Computed values

Within r2SCAN, from the optical spectrum, PtCu4Al2 (I4/mmm) is found to have a conduction-electron plasma energy of 7.18 eV. LuPt2In (Fm-3m) was studied in r2SCAN, from the optical spectrum, where its conduction-electron plasma energy equals 6.88 eV. CsCl-type CaTl was studied in r2SCAN, from the optical spectrum, where its conduction-electron plasma energy equals 6.68 eV. LiTi5N6 (C2/m, No. 12) was studied in r2SCAN, from the optical spectrum, where its conduction-electron plasma energy equals 4.97 eV. Within r2SCAN, from the optical spectrum, LiMg2In2 (Cmcm) is found to have a conduction-electron plasma energy of 5.67 eV. Within r2SCAN, from the optical spectrum, SrHg2 (Imma, No. 74) is found to have a conduction-electron plasma energy of 3.91 eV. Within r2SCAN, from the optical spectrum, ScAl3B8 (P6/mmm) is found to have a conduction-electron plasma energy of 6.07 eV. Within r2SCAN+rVV10, from the optical spectrum, Zr2SbN (P63/mmc) is found to have a conduction-electron plasma energy of 4.24 eV. Na3Hg5Sb (P63/mcm) was studied in r2SCAN, from the optical spectrum, where its conduction-electron plasma energy equals 3.26 eV. TiHO (Pmmn, No. 59) was studied in r2SCAN, from the optical spectrum, where its conduction-electron plasma energy equals 4.57 eV. Within r2SCAN, from the optical spectrum, Na6Li2Hg (P4mm, No. 99) is found to have a conduction-electron plasma energy of 5.35 eV. Y2SbO2 (I4/mmm, No. 139) was studied in r2SCAN, from the optical spectrum, where its conduction-electron plasma energy equals 4.77 eV. Within r2SCAN+rVV10, from the optical spectrum, NaCaCu2O4 (Amm2, No. 38) is found to have a conduction-electron plasma energy of 3.12 eV. Na4In2H (Cmmm, No. 65) was studied in r2SCAN+rVV10, from the optical spectrum, where its conduction-electron plasma energy equals 4.14 eV. Within r2SCAN, from the optical spectrum, Nb2Ni (I4/mcm) is found to have a conduction-electron plasma energy of 3.90 eV. Ba3CaPt (R3m, No. 160) was studied in r2SCAN, from the optical spectrum, where its conduction-electron plasma energy equals 1.61 eV.